Computed values

4H-SiC, S dopant on a C site neighboring the Si vacancy, 4H polytype, charge -1, spin 1/2, on the hexagonal site of C and the quasi-cubic site of Si, about C1 symmetry, nucleus: Si with 4 C at 1.85 to 1.89 Å, 1.85 Å from the atom with the most spin | HSE (remark: the isotropic part lacks core polarization) | principal ²⁹Si hyperfine value (smallest in size): 29.4 MHz | principal ²⁹Si hyperfine value (middle in size): 32.1 MHz | principal ²⁹Si hyperfine value (largest in size): 34.9 MHz
c-Si, Au on a lattice site neighboring S on a lattice site, charge +1, spin 1, about C3v symmetry, nucleus: Si with 4 Si at 2.33 to 2.36 Å, 3.81 Å from the atom with the most spin, mean of 3 alike | HSE (remark: the ground state is unsure; the isotropic part lacks core polarization) | principal ²⁹Si hyperfine value (smallest in size): 2.64 MHz | principal ²⁹Si hyperfine value (middle in size): 3.50 MHz | principal ²⁹Si hyperfine value (largest in size): 4.23 MHz
zinc-blende SiGe (space group F-43m), Ga on Si's site next to Ga on Si's site, an ordered alloy, charge -1, spin 1/2, about C2v symmetry, nucleus: Si with 4 Ge at 2.39 to 2.41 Å, 6.1 Å from the atom with the most spin, mean of 4 alike | HSE (remark: the cell is far too small for this state; the isotropic part lacks core polarization) | principal ²⁹Si hyperfine value (smallest in size): 0.43 MHz | principal ²⁹Si hyperfine value (middle in size): 0.51 MHz | principal ²⁹Si hyperfine value (largest in size): -4.31 MHz
alpha-quartz SiO2 (space group P3221), Ga on Si's site next to Zr on Si's site, charge 0, spin 1/2, about C1 symmetry, nucleus: Si with 4 O at 1.60 to 1.62 Å, 4.18 Å from the atom with the most spin | HSE (remark: HSE06, which gave the structure, may spread the hole too far; the isotropic part lacks core polarization) | principal ²⁹Si hyperfine value (smallest in size): 0.04 MHz | principal ²⁹Si hyperfine value (middle in size): -0.10 MHz | principal ²⁹Si hyperfine value (largest in size): -0.72 MHz